Computed values

We ran PBEsol on HSE06 bands+SOC on AlBPSb (P3m1) (-1% biaxial strain in the (0001) plane) and found that its mean mobility of electrons over crystal directions at 300 K is 748.9 cm2/V·s, its average electron mobility μ_e parallel to the strain plane at 300 K is 647.8 cm2/V·s, its electron mobility perpendicular to the strained plane at 300 K is 950.9 cm2/V·s, its μ_h (300 K, directional average) is 1301 cm2/V·s, its μ_p (∥ strained plane, avg., 300 K) is 1724 cm2/V·s and its hole drift mobility perpendicular to the plane of strain (T = 300 K) is 454.3 cm2/V·s.

We ran PBEsol on HSE06 bands+SOC on InAl2As3 (P3m1) and found that its mean mobility of electrons over crystal directions at 300 K is 3392 cm2/V·s, its basal-plane electron mobility at 300 K is 3388 cm2/V·s, its 300 K electron mobility along the crystallographic c-axis is 3401 cm2/V·s, its μ_h (300 K, directional average) is 279.4 cm2/V·s, its hole mobility perpendicular to the c axis at 300 K is 397.5 cm2/V·s and its hole drift mobility μ_p (∥ c, T = 300 K) is 43.09 cm2/V·s.